First-principles data

## Al(N(CH3)2)Cl2 adsorbed on Al/Cu-terminated η2-CuAl(001) (axes b < c < a)
detailed balance with unit sticking on optB88-vdW//rev-vdW-DF2 results
remark: the same calculation in rev-vdW-DF2 missed its lab check on binding energies
log10 k_des (s⁻¹) at 200 °C: -10.1
log10 k_des (s⁻¹) at 300 °C: -5.1
log10 k_des (s⁻¹) at 400 °C: -1.7

## C2H2 adsorbed on Al-terminated Ni2Al3(10-11)
detailed balance with unit sticking on RPBE//rev-vdW-DF2 results
remark: the same calculation in rev-vdW-DF2 missed its lab check on binding energies
log10 k_des (s⁻¹) at 200 °C: -6.8
log10 k_des (s⁻¹) at 300 °C: -2.7
log10 k_des (s⁻¹) at 400 °C: 0.3